Calculated properties

α-cristobalite SiO₂(101) with a single-silanol density of 4.9 × 10^14 cm⁻², etch step (*O)3Si(OH) + HCl(g) + H2O(g) → (*O)3SiCl + H2O(g) + H2O(g) (HCl replacing OH, with H2O as the proton's relay), lateral cell area of 1.63 nm² | rev-vdW-DF2//r2SCAN+rVV10 (remark: not checked against measurements; a proton is already shared or passed in the adsorbed state) | co-adsorption energy of both molecules before reaction (negative if bound): -1.28 eV